cubic TiC
functional: r²SCAN
highest phonon energy: 92 meV

PdTa2S6 (space group C2/m)
functional: PBEsol + SOC
highest phonon energy: 48 meV